Ia-3 phase of In2O3 in which cerium substitutes for 6.25% of the indium atoms (1.9×10²¹ dopants per cm³), periodic array of neutral dopants, site beside 6 O, at the undoped r2SCAN lattice, site symmetry 2, no spin-orbit coupling by HSE06 on r2SCAN geometries (remark: not checked against measurements) -> calculated band gap of the pristine host 2.587 eV
Ta-doped InGaZnO4 (R3m, 11.1% of Ga sites substituted, 1.4×10²¹ cm⁻³), crystal with Ga and Zn in separate layers, periodic array of neutral dopants, at the undoped r2SCAN lattice, site symmetry m, no spin-orbit coupling by LAK on r2SCAN geometries (remark: not checked against measurements) -> calculated band gap of the pristine host 1.981 eV